Simulation summary

## GeZrO3 in R3m, #160
PBEsol results
remark: doubtful: two programs disagree under PBEsol; without LO-TO splitting
highest-frequency Γ mode without LO–TO splitting: 642 cm-1

## Au2CuTiTe4 in I-42m, #121
PET-MAD-S 1.6 (machine-learned potential) results
remark: without LO-TO splitting
highest-frequency Γ mode without LO–TO splitting: 256 cm-1

## Nb3MoN2 in P3m1, #156
HSE06 results
remark: without LO-TO splitting
highest-frequency Γ mode without LO–TO splitting: 557 cm-1

## Nb2Ir3 in I4/mmm, #139
PET-OMat-S (machine-learned potential) results
remark: without LO-TO splitting
highest-frequency Γ mode without LO–TO splitting: 246 cm-1